DFT results

crystal & case & theory & remark & ⁶⁹Ga Fermi-contact hyperfine constant [MHz] & ⁶⁹Ga principal HFCC (smallest in magnitude) [MHz] & principal ⁶⁹Ga HFCC (middle in magnitude) [MHz] & largest-magnitude principal value of the ⁶⁹Ga hyperfine tensor [MHz] \\
\hline
non-crystalline InGaZnO₄ formed by cooling at 3 kelvin per picosecond & Ga atom (neighbours O at 1.85, 1.88 and 1.92 Å; H at 1.93 Å; nearest metal Ga at 2.59 Å; 1.86 Å from the defect) with the most spin in its sphere at an O vacancy holding one H (charge 0; as H on metal; the missing O was bonded to 3 Ga; nearest metals Ga at 1.7 Å, Ga at 1.9 Å, Ga at 2.2 Å, Ga at 3.0 Å and Zn at 3.4 Å) & DFT (r2SCAN) & not checked against measurements; a learned potential made the glass; this method's Ga and In couplings were 30 to 70% too small in two measured radicals; the isotropic part lacks core polarization; this form is never the stable one in HSE06 & 1384 & 1332 & 1334 & 1487 \\